First-principles data

- monoclinic PmBiO4 [C2/c, no. 15]: HSE06 hybrid DFT (remark: 4f levels left out) calculated band gap 2.28 eV
- orthorhombic LaSc2Zr [Pmmm, no. 47]: r2SCAN meta-GGA unscreened plasma energy of free electrons 3.49 eV, least unscreened plasma energy over polarisations 2.73 eV, lowest plasmon 12.83 eV, plasmonic quality −ε1/ε2 at 633 nm 0.32, sunlight absorbed by an opaque piece 37 %, daylight through a 10 nm film 25 %
- triclinic C19H14F2O5 [P-1, no. 2]: r2SCAN+rVV10 shifted to the HSE06 gap refractive index at 589 nm (at 20° from b) 1.61, refractive index at 589 nm (at 42° from a) 1.85, refractive index at 589 nm (at 30° from c) 1.98
- rhombohedral CaLaMg2Ag4 [R-3m, no. 166]: r2SCAN meta-GGA (remark: metallic, and in good metals electrons carry most of the heat) bulk over shear modulus 7.40, longitudinal sound speed 3.27 km/s, transverse sound speed 1.11 km/s, mean sound speed 1.26 km/s, Debye temperature 132 K, minimum lattice thermal conductivity 0.38 W/(m K)
- tetragonal Sr2Ni4SnAs3 [P-4m2, no. 115]: r2SCAN meta-GGA nearest neighbours (Ni–As) 2.42 Å, nearest neighbours (Ni–Sn) 2.52 Å, nearest neighbours (Sr–Ni) 3.18 Å
- triclinic Ag10Ge3S11 [P-1, no. 2]: r2SCAN meta-GGA mean Bader basin volume (Ag) 20.3 Å³, mean Bader basin volume (Ge) 12.5 Å³, mean Bader basin volume (S) 24.0 Å³
- MgPd5Cu2 [I4/mmm]: r2SCAN meta-GGA field gradient Vzz (Mg) -0.23 ×10²¹ V/m², field gradient's asymmetry (Mg) 0.00, quadrupole coupling size (Mg) 1.12 MHz, highest NQR line (Mg) 0.335 MHz, field gradient Vzz (Cu) 2.17 ×10²¹ V/m², field gradient's asymmetry (Cu) 0.71
- monoclinic Fr2VSe2S [C2/m, no. 12]: r2SCAN+rVV10 electrons per atom (filled shells, V 3d) 3.8, band centre from the valence band top (filled shells, V 3d) -2.31 eV, electrons per atom (filled shells, Se 4p) 4.9, band centre from the valence band top (filled shells, Se 4p) -2.06 eV, electrons per atom (filled shells, S 3p) 4.7, band centre from the valence band top (filled shells, S 3p) -3.27 eV
- triclinic TaW5Mo3 [P-1, no. 2]: r2SCAN meta-GGA resistivity times mean free path along worst axis 11.6 ×10⁻¹⁶ Ω m²
- monoclinic Sr2Ni(BO3)2 [C2/m, no. 12]: r2SCAN+U shifted to the HSE06 gap onset of direct absorption at 1 per μm 5.64 eV, calculated onset above band gap 0.21 eV, onset of direct absorption at 10 per μm 5.82 eV, direct absorption at 589 nm 0.00 per μm, efficiency of an ideal solar cell 0.5 μm thick by direct absorption 0.0 %
- TlFe2Cl6 [C2]: r2SCAN+U+rVV10 distance to the next valence band of its spin 0.00 eV
- orthorhombic MgHf2In3 [Cmmm, no. 65]: r2SCAN meta-GGA interband ε2 (3 eV) 18, interband ε2 (5 eV) 8.7